- the L10 TiAl(101) / 7.2 O atoms per nm² / L10 TiAl(101) junction, listed from the bottom up, close-packed rows parallel, the two leads aligned: r2SCAN + Landauer transport (remark: this method missed its lab check on sharp joins of pure metals; an idealized interface; may not be converged; its magnetic state is unsure) average reflected fraction of electrons incident from the lower TiAl crystal 61.2 %, ⟨R⟩ from the top TiAl side 61.5 %